We ran HSE06 hybrid DFT on orthorhombic BaLaNO (Pca2_1, #29) and found that its lattice constant a is 7.352 Å, its lattice parameter b is 8.547 Å, its cell parameter along the c axis is 5.983 Å, its ρ is 5.410 g/cm3 and its average nearest-neighbor distance ⟨dNN⟩ is 2.445 Å.

We ran HSE06 hybrid DFT on orthorhombic LiSb3O4Br2 (Amm2, #38) (under biaxial strain of +2% in the (100) plane, other dimensions fixed) and found that its theoretical Eg is 2.6 eV.

We ran DFT (PBEsol) on tetragonal SmCoGe (P4/nmm, #129) and found that its ρ is 8.449 g/cm3, its average nearest-neighbor distance ⟨dNN⟩ is 2.573 Å, its lattice constant a is 3.974 Å, its cell parameter along the c axis is 7.018 Å and its average of the 4 shortest interatomic distances from the Co site is 2.358 Å.

When Mg2TiGeO6 (C2/m) is calculated with DFT (PBEsol), the average volume per atom is 9 Å^3/atom.

We ran r2SCAN meta-GGA on trigonal Sc6AsN5 (P31m, #157) and found that its single-crystal elastic constant C33 is 126.2 GPa, its single-crystal elastic constant C44 is 62.50 GPa, its Poisson's ratio from the Hill-averaged bulk and shear moduli is 0.353, its longitudinal wave speed cL in a polycrystal is 7.006 km s⁻¹, its transverse wave speed cT in a polycrystalline solid is 3.335 km s⁻¹ and its Debye temperature from elastic constants is 445.0 K.

We ran DFT (PBEsol) on monoclinic Fe5Ni4Si3 (C2/m, #12) and found that its formation energy from the elements is -0.4 eV per atom.

When orthorhombic Ce2Au2O2TeS (Imma, #74) is calculated with r²SCAN+SOC, the theoretical Eg is 0.0 eV.

When orthorhombic LaTaN2O (Fmmm, #69) is calculated with HSE06 hybrid DFT (remark: doubtful), the hole conductivity effective mass (directional harmonic mean) is 2.507 mₑ.

When tetragonal Ni12AlSi3 (P4/mmm, #123) is calculated with HSE06 hybrid DFT, the average volume per atom is 11 Å^3/atom.

When monoclinic Ba2CaMgCd2Sb2As2 (Cm, #8) is calculated with HSE06 hybrid DFT, the theoretical min. direct gap is 1.160 eV.

When monoclinic Hf4ZrTi3O4 (Cm, #8) (under biaxial strain of +1.6% in the (010) plane, other dimensions fixed) is calculated with PBEsol+DMFT, the long-time d-shell moment in the paramagnet (maximum over sites) is 0.111 μ_B, the largest instantaneous d-shell magnetic moment is 1.552 μ_B and the quasiparticle mass enhancement is 1.122.

We ran r²SCAN+D3(BJ) on monoclinic C22H8NiO6S12 (P2_1/c, #14) (external pressure of 1.5 GPa) and found that its longest C–neighbour distance in the first coordination sphere is 1.457 Å and its change in cell volume is -7.657 %.